triclinic LaAg$_9$Zn$_3$ (P$\bar{1}$), neutral Zn$_\text{Ag}$ defect (14-fold site), 26 atoms per supercell, pure elements as reference / MACE-MPA-0 (machine-learned potential) / formation energy -0.02 eV